DFT results

[r2SCAN+rVV10] a-HfO2 (6.7 OH/nm²), reaction O-H* + Y(MeCp)3 → O-Y(MeCp)2* + MeCpH (Y(MeCp)3 = tris(methylcyclopentadienyl)yttrium), supercell area of 1.19 nm² (remark: one patch of a glass that a learned potential made): interatomic distance across the newly formed Y–O bond in the relaxed product = 2.26 Å
[rev-vdW-DF2//r2SCAN+rVV10] clean W(110), HfI4 adsorbed on a full inhibitor layer of aniline (bound by aniline → C6H6N* + ½ H2; 2.7 per nm²), less one molecule per cell,, supercell area of 1.48 nm² (remark: not checked against measurements): ΔE_ads for the molecularly adsorbed state (negative = stable) = -2.34 eV
[transition-state theory on r2SCAN+rVV10] hydroxylated h-La2O3(0001) with 10.0 OH nm⁻², MoCl5 adsorbed on a full inhibitor layer of butanethiol (bound by BuSH + OH* → C4H9S* + H2O; 5.8 per nm²), less one molecule per cell,, 1.20 nm² supercell, gas pressure 10 Pa (remark: not checked against measurements; the slab has a lower form; the surface has many forms, and lower ones may exist; with estimated vibrations): log10 θeq of the intact molecule at 400 °C, neglecting reactions = -7.3
[r2SCAN+rVV10] disordered RuO2/Ru(0001) with 3.8 OH nm⁻², a stand-in for ruthenium's native oxide, reaction C3H9OSi* + H2O → C3H10OSi + OH* at a full inhibitor layer of (dimethylamino)trimethylsilane (bound by SiMe3(NMe2) + H* → SiC3H9* + C2H7N; 2.5 per nm²), supercell area of 1.57 nm² (remark: this method missed its lab check on layers' densities and losses; a structure isn't fully relaxed; its electronic state is in doubt; one patch of a glass that a learned potential made): reaction energy from the separated reactants to the adsorbed products = 0.10 eV, desorption energy of the gaseous by-product = 0.57 eV
[transition-state theory on r2SCAN+rVV10] clean TiN (100) facet, MoO2Cl2 adsorbed on a full inhibitor layer of octylphosphonic acid (bound by OctPO3H2 → PC8H18O3* + ½ H2; 5.0 per nm²), 1.78 nm² supercell, gas pressure 10 Pa (remark: not checked against measurements; with estimated vibrations): log10 θeq of the intact molecule at 400 °C, neglecting reactions = -9.0
[transition-state theory on ωB97M-V//r2SCAN+rVV10] hydroxylated rutile SnO2(110) with terminal and bridging OH at 4.7 and 4.7 per nm² respectively, reaction O-H* + RuO4 → O-RuO3(OH)*, 1.29 nm² supercell, gas pressure 10 Pa (remark: r2SCAN+rVV10 missed its lab check on sticking probabilities; includes a surface proton's move; its electronic state is in doubt; sensitive to the slab's thickness; the product is barely a minimum): log10 kr (reverse reaction, kr in s⁻¹) at 250 °C = 12.9
[transition-state theory on HSE06-D3(BJ)//r2SCAN+rVV10] methyl-functionalized amorphous SiO2 (model of SiOCH) with 2.8 Si-CH3/nm² and 1.4 OH/nm², reaction C4H7O2* + H2 → nPrCOOH + H* at a full inhibitor layer of butanoic acid (bound by nPrCOOH + OH* → C4H7O2* + H2O; 0.7 per nm²), 1.45 nm² supercell, gas pressure 10 Pa (remark: r2SCAN+rVV10 missed its lab check on layers' densities and losses; one patch of a glass that a learned potential made; the slab may have a lower form): Arrhenius activation energy for reaction from the adsorbed state (250 °C) = 1.48 eV, common logarithm of the forward reaction rate coefficient (per second, from the adsorbed state) at 250 °C = -4.8, log10 kr (reverse reaction, kr in s⁻¹) at 250 °C = 4.4, Arrhenius activation energy for desorption of the gaseous product at 250 °C = 0.53 eV, 250 °C desorption rate constant of the gaseous product, as log10(k/s⁻¹) = 11.5, log10 of the reaction probability per surface collision at 250 °C = -16.6
[r2SCAN+rVV10] Mo(110), with half a layer of O in threefold hollows (2×1), reaction Hf(NEtMe)4 → C12H31HfN4* + H* (by C-H scission, on the surface's metal atoms; Hf(NEtMe)4 = tetrakis(ethylmethylamido)hafnium), 1.12 nm² cell (remark: not checked against measurements; other bonds change too): reaction energy from the separated reactants to the adsorbed products = -2.83 eV
[optB88-vdW//r2SCAN+rVV10] bare Cu(110), reaction HfCl4 → HfCl3* + Cl* at a full inhibitor layer of (dimethylamino)trimethylsilane (bound by SiMe3(NMe2) → SiC5H14N* + ½ H2; 1.9 per nm²), 1.08 nm² cell (remark: not checked against measurements; a product has no bond to the surface, and might desorb; the inhibitors move aside, over an unknown barrier): reaction energy from the separated reactants to the adsorbed products = -0.96 eV
[transition-state theory on r2SCAN+rVV10] a-WO3 with 4.1 OH/nm² (W native oxide model), reaction O-H* + HfCl4 → O-HfCl3* + HCl at a full inhibitor layer of butylphosphonic acid (bound by BuPO3H2 + OH* → PC4H10O3* + H2O; 1.4 per nm²), 1.46 nm² supercell, gas pressure 10 Pa (remark: not checked against measurements; one patch of a glass that a learned potential made; with estimated vibrations): log₁₀ of the net reaction rate per surface site (s⁻¹) at 150 °C, side reactions ignored = 3.8, log₁₀ of the net reaction rate per surface site (s⁻¹) at 250 °C, side reactions ignored = 3.5, log₁₀ of the net reaction rate per surface site (s⁻¹) at 350 °C, side reactions ignored = 2.9
[optB88-vdW//r2SCAN+rVV10] hydroxylated wurtzite ZnO(0001), with 5.6 bridging OH per nm², tricarbonyl(trimethylenemethane)ruthenium adsorbed on a full inhibitor layer of (dimethylamino)trimethylsilane (bound by SiMe3(NMe2) + H* → SiC3H9* + C2H7N; 2.8 per nm²), 1.44 nm² cell (remark: not checked against measurements; the polar slab has an unscreened field): ΔE_ads for the molecularly adsorbed state (negative = stable) = -0.51 eV
[HSE06-D3(BJ)//r2SCAN+rVV10] a-Al2O3 (7.2 OH/nm²), MoO2Cl2 adsorbed on a full inhibitor layer of octylphosphonic acid (bound by OctPO3H2 → OctPO3H2*; 4.5 per nm²), less one molecule per cell,, supercell area of 1.11 nm² (remark: not checked against measurements; includes a rearrangement of the surface; one patch of a glass that a learned potential made; the reference layer relaxed to a lower form; the slab has a lower form): ΔE_ads for the molecularly adsorbed state (negative = stable) = -0.92 eV
[transition-state theory on rev-vdW-DF2//r2SCAN+rVV10 (no better than guessing on published processes)] adsorbate-free W(110) against model SiOCH (methylated a-SiO2, 2.8 Si-bound CH3 and 1.4 OH per square nanometre), initial uptake of WF6 with no inhibitor, precursor partial pressure 10 Pa (remark: this method missed its lab check on sticking probabilities; first steps on ideal surfaces, not a film's selectivity; one patch of a glass that a learned potential made; the slab may have a lower form; this approach missed its lab check on selectivity): log10(R_W(110)/R_SiOCH) for uptake at 250 °C = 9.8, log10(R_W(110)/R_SiOCH) for uptake at 400 °C = 8.6, log10(R_W(110)/R_SiOCH) for uptake at 550 °C = 7.7
[transition-state theory on rev-vdW-DF2//r2SCAN+rVV10 (no better than guessing on published processes)] bare (100) face of germanium (asymmetric dimers, p(2×2) periodicity) versus noncrystalline SiO2 carrying 4.1 OH groups per square nanometre, initial uptake of Si2H6 with no inhibitor, precursor partial pressure 10 Pa (remark: this method missed its lab check on sticking probabilities; first steps on ideal surfaces, not a film's selectivity; one patch of a glass that a learned potential made; the limits are for a further step that takes 1 s or no time; the slab has a lower form; this approach missed its lab check on selectivity; uptake on bare Ge is rough): lower-bound log10 uptake selectivity (rate on bare Ge over rate on SiO2) at 400 °C = 4.8, lower-bound log10 uptake selectivity (rate on bare Ge over rate on SiO2) at 500 °C = 3.7, lower-bound log10 uptake selectivity (rate on bare Ge over rate on SiO2) at 600 °C = 2.9, upper limit on the base-10 logarithm of the ratio of precursor uptake rates on bare germanium versus SiO2 at 400 °C = 7.2, upper limit on the base-10 logarithm of the ratio of precursor uptake rates on bare germanium versus SiO2 at 500 °C = 6.3, upper limit on the base-10 logarithm of the ratio of precursor uptake rates on bare germanium versus SiO2 at 600 °C = 5.7
[r2SCAN+rVV10] clean Pt(111), bis(2,4-dimethylpentadienyl)ruthenium adsorbed, supercell area of 1.07 nm² (remark: its electronic state is in doubt; the adsorbed molecule has a nearly broken bond): shortest adsorbate–surface C–Pt distance (C of the adsorbate, Pt of the surface) = 2.08 Å, shortest adsorbate–surface Ru–Pt distance (Ru of the adsorbate, Pt of the surface) = 2.60 Å, largest relative Ru–C bond length change (elongation) in the adsorbed molecule = 92 %, net Bader charge of the adsorbed molecule = 0.37 e
[optB88-vdW//r2SCAN+rVV10] clean distorted cubic-phase TaN(100), reaction RuCpEt(CO)2 → RuC9H10O2* (in which its C bonds to the surface's N; RuCpEt(CO)2 = dicarbonyl(cyclopentadienyl)(ethyl)ruthenium), supercell area of 1.54 nm² (remark: r2SCAN+rVV10 missed its lab check on barriers; a structure isn't fully relaxed; its electronic state is in doubt; the ideal slab's distortion is peculiar to this cell): Ea from the adsorbed state = 0.97 eV, apparent activation energy relative to the separated reactants = -1.68 eV
[transition-state theory on rev-vdW-DF2//r2SCAN+rVV10] clean Ru(0001), RuO4 adsorbed on a full inhibitor layer of diethyl sulfide (bound by Et2S → C2H5S* + C2H5*; 2.5 per nm²), 1.57 nm² supercell, gas pressure 10 Pa (remark: not checked against measurements; the adsorbed precursor has a lower state, perhaps behind a barrier; the inhibitors move aside, over an unknown barrier; with estimated vibrations): log10 θeq of the intact molecule at 250 °C, neglecting reactions = 0.0
[transition-state theory on HSE06-D3(BJ)//r2SCAN+rVV10] non-crystalline Si3N4 with 4.3 surface NH2 and 4.3 surface NH per square nanometer, reaction N-H* + Ru(EtCp)2 → N-Ru(EtCp)* + EtCpH (Ru(EtCp)2 = bis(ethylcyclopentadienyl)ruthenium) at a full inhibitor layer of phenol (bound by phenol → C6H5O* + H*; 1.7 per nm²), 1.16 nm² supercell, gas pressure 10 Pa (remark: not checked against measurements; its edge-sharing tetrahedra may be unusually reactive; one patch of a glass that a learned potential made; the slab has a lower form; with estimated vibrations): log₁₀ of the net reaction rate per surface site (s⁻¹) at 150 °C, side reactions ignored = -22.2, log₁₀ of the net reaction rate per surface site (s⁻¹) at 250 °C, side reactions ignored = -18.2, log₁₀ of the net reaction rate per surface site (s⁻¹) at 350 °C, side reactions ignored = -15.5
[r2SCAN+rVV10] H-terminated Si(100)-(2×1), one H per surface dimer atom, reaction Si-H* + Mo(NtBu)2(NMe2)2 → Si-(Mo(NtBu)2(NMe2)2·H)* (Mo(NtBu)2(NMe2)2 = bis(tert-butylimido)bis(dimethylamido)molybdenum), supercell area of 2.36 nm² (remark: this method missed its lab check on barriers): Ea from the adsorbed state = 1.20 eV, apparent activation energy relative to the separated reactants = 0.52 eV
[transition-state theory on optB88-vdW//r2SCAN+rVV10 (no better than guessing on published processes)] Si(100)-(2×1), with one NH2 and one H on each dimer, and every NH2 on the same side of the row versus amorphous SiO2 with 4.1 OH per nm², initial uptake of MoOCl4 with no inhibitor, precursor partial pressure 10 Pa (remark: r2SCAN+rVV10 missed its lab check on sticking probabilities; first steps on ideal surfaces, not a film's selectivity; one patch of a glass that a learned potential made; the slab has a lower form; this approach missed its lab check on selectivity): decimal logarithm of the uptake rate on nitridated Si relative to that on SiO2 at 250 °C = 1.1, decimal logarithm of the uptake rate on nitridated Si relative to that on SiO2 at 400 °C = 1.7, decimal logarithm of the uptake rate on nitridated Si relative to that on SiO2 at 550 °C = 1.8
[transition-state theory on HSE06-D3(BJ)//r2SCAN+rVV10] H/Si0.5Ge0.5(100)-(2×1) (two H per dimer, one on each atom), reaction Si-H* + MoCl5 → Si-MoCl4* + HCl, 1.22 nm² supercell, gas pressure 10 Pa (remark: r2SCAN+rVV10 missed its lab check on sticking probabilities; one random arrangement of the alloy; with estimated vibrations): log₁₀ of the net reaction rate per surface site (s⁻¹) at 150 °C, side reactions ignored = 4.1, log₁₀ of the net reaction rate per surface site (s⁻¹) at 250 °C, side reactions ignored = 3.6, log₁₀ of the net reaction rate per surface site (s⁻¹) at 350 °C, side reactions ignored = 3.1, log₁₀ of the net reaction rate per surface site (s⁻¹) at 450 °C, side reactions ignored = 2.7
[optB88-vdW//r2SCAN+rVV10] a-Si2N2O with NH2, OH and NH surface densities of 1.7, 3.4 and 3.4 nm⁻², reaction Ru(PhEt)(Et-chd) → Ru(PhEt)* + Et-chd (Ru(PhEt)(Et-chd) = (1-ethyl-1,4-cyclohexadiene)(ethylbenzene)ruthenium), supercell area of 1.18 nm² (remark: r2SCAN+rVV10 missed its lab check on barriers; a lower path may exist; from a constrained structure, not a true saddle; its edge-sharing tetrahedra may be unusually reactive; one patch of a glass that a learned potential made; the slab has a lower form): Ea from the adsorbed state = 2.51 eV, apparent activation energy relative to the separated reactants = 1.34 eV
[transition-state theory on optB88-vdW//r2SCAN+rVV10] amorphous TiO2 (4.1 OH/nm²) after O-H* + RuCp2 → O-Ru(C5H5)* + CpH, reaction Ru(C5H5)* + H2 → RuH(C5H5)* + H* (with that H on an atom that held the fragment), 1.46 nm² supercell, gas pressure 10 Pa (remark: not checked against measurements; a lower path may exist; one patch of a glass that a learned potential made; the path runs on past a lower product): log10 kr (reverse reaction, kr in s⁻¹) at 250 °C = 9.9
[transition-state theory on optB88-vdW//r2SCAN+rVV10] clean Co(0001), reaction C6H9* + H2 → hexyne + H* at a full inhibitor layer of 3-hexyne (bound by hexyne → C6H9* + ½ H2; 3.4 per nm²), 1.47 nm² supercell, gas pressure 10 Pa (remark: r2SCAN+rVV10 missed its lab check on layers' densities and losses; a higher saddle may lie on the way; a lower path may exist; the loss may only thin the layer): log₁₀ of the net reaction rate per surface site (s⁻¹) at 150 °C, side reactions ignored = -3.3, log₁₀ of the net reaction rate per surface site (s⁻¹) at 250 °C, side reactions ignored = -0.9, log₁₀ of the net reaction rate per surface site (s⁻¹) at 350 °C, side reactions ignored = 0.7, log₁₀ of the net reaction rate per surface site (s⁻¹) at 450 °C, side reactions ignored = 1.8
[rev-vdW-DF2//r2SCAN+rVV10] amorphous InGaZnO4 with 6.9 OH per nm², reaction O-H* + HfCp(NMe2)3 → O-Hf(C5H5)(NMe2)2* + HNMe2 (HfCp(NMe2)3 = (cyclopentadienyl)tris(dimethylamido)hafnium), 1.16 nm² cell (remark: r2SCAN+rVV10 missed its lab check on barriers; a lower path may exist; one patch of a glass that a learned potential made; the slab has a lower form): Ea from the adsorbed state = 1.05 eV, apparent activation energy relative to the separated reactants = -1.08 eV